{"formula": "NaCuZnIn2Te5", "sg": "P2_12_12_1, no. 19", "xc": "DFT (r2SCAN)", "formation energy [eV/atom]": -0.53}
{"formula": "Rh7Pt3Sn2", "sg": "P-3m1, no. 164", "xc": "DFT (r2SCAN)", "formation energy [eV/atom]": -0.18}
{"formula": "Lu4Al2C5", "sg": "P-1, no. 2", "xc": "DFT (r2SCAN)", "formation energy [eV/atom]": -0.50}
{"formula": "NaCu3Sn2O6", "sg": "C2/m, no. 12", "xc": "HSEsol", "formation energy [eV/atom]": -1.32}
{"formula": "Ir5Si3", "sg": "P6_3/mmc, no. 194", "xc": "DFT (r2SCAN)", "formation energy [eV/atom]": -0.55}
{"formula": "Ir6Pt2B8IBr2", "sg": "P-1, no. 2", "xc": "DFT (r2SCAN)", "formation energy [eV/atom]": -0.24}
{"formula": "ScSb5O14", "sg": "P2_1, no. 4", "xc": "DFT (r2SCAN)", "formation energy [eV/atom]": -1.75}
{"formula": "Rh3Te8", "sg": "R-3, no. 148", "xc": "DFT (r2SCAN)", "formation energy [eV/atom]": -0.39}
{"formula": "Hf2Sn2N", "sg": "P-3m1", "xc": "DFT (r2SCAN)", "formation energy [eV/atom]": -0.77}
{"formula": "Ti15TeO32", "sg": "Fmm2", "xc": "DFT (r2SCAN)", "formation energy [eV/atom]": -3.15}
{"formula": "NaBa2La5Zn16Al8", "sg": "Pmmm, no. 47", "xc": "r2SCAN+rVV10", "formation energy [eV/atom]": -0.36}
{"formula": "ScMoGa6", "sg": "Cmmm, no. 65", "xc": "DFT (r2SCAN)", "formation energy [eV/atom]": -0.28}
{"formula": "In4AlN5", "sg": "C2221", "xc": "DFT (r2SCAN)", "formation energy [eV/atom]": -0.36}
{"formula": "Ag2TiNb2O6F4", "sg": "Pc, no. 7", "xc": "DFT (r2SCAN)", "formation energy [eV/atom]": -2.53}
{"formula": "AcSBr", "sg": "R-3m", "xc": "r2SCAN+rVV10", "formation energy [eV/atom]": -2.44}
{"formula": "Ba5Sn4O13", "sg": "I4/mmm", "xc": "DFT (r2SCAN)", "formation energy [eV/atom]": -2.51}
{"formula": "SrBi3", "sg": "Pm-3m, no. 221", "xc": "r2SCAN+rVV10", "formation energy [eV/atom]": -0.51}
{"formula": "Co3MnSe2S6", "sg": "R-3, no. 148", "xc": "DFT (r2SCAN)", "formation energy [eV/atom]": -0.45}
{"formula": "Cs3Ir6Ge5Si", "sg": "Imm2, no. 44", "xc": "DFT (r2SCAN)", "formation energy [eV/atom]": -0.35}
{"formula": "GaSiSe", "sg": "R-3m", "xc": "r2SCAN+rVV10", "formation energy [eV/atom]": -0.45}
{"formula": "RbK2NaMg6Sn2O12", "sg": "C2/m, no. 12", "xc": "r2SCAN+rVV10", "formation energy [eV/atom]": -2.42}
{"formula": "KTi17Ta3C14O10", "sg": "P-3m1", "xc": "DFT (r2SCAN)", "formation energy [eV/atom]": -1.74}
{"formula": "Sc2Cr3N6", "sg": "P6_3/mcm, no. 193", "xc": "DFT (r2SCAN)", "formation energy [eV/atom]": -1.03}
{"formula": "double perovskite Ba2CeIrO6", "sg": "Fm-3m, no. 225", "xc": "r2SCAN+U", "formation energy [eV/atom]": -2.74}
{"formula": "SbB3S6", "sg": "P-1, no. 2", "xc": "r2SCAN+rVV10", "formation energy [eV/atom]": -0.44}
{"formula": "scandium(III) telluride (Sc2Te3)", "sg": "R-3m, no. 166", "xc": "r2SCAN+rVV10", "formation energy [eV/atom]": -1.38}
{"formula": "InSn3", "sg": "I-42d, no. 122", "xc": "r2SCAN+rVV10", "formation energy [eV/atom]": 0.09}
{"formula": "Zr4Ta4N11", "sg": "C2/m", "xc": "DFT (r2SCAN)", "formation energy [eV/atom]": -1.42}
{"formula": "La29As24Te4Se3", "sg": "C2/m", "xc": "r2SCAN+rVV10", "formation energy [eV/atom]": -1.86}
{"formula": "Rb3Ga5As14", "sg": "P23, no. 195", "xc": "r2SCAN+rVV10", "formation energy [eV/atom]": -0.22}
{"formula": "BiGa3O6F2", "sg": "Cmmm, no. 65", "xc": "optB86b-vdW", "formation energy [eV/atom]": -1.82}
{"formula": "Ta3C2As2", "sg": "P-3m1, no. 164", "xc": "DFT (r2SCAN)", "formation energy [eV/atom]": -0.43}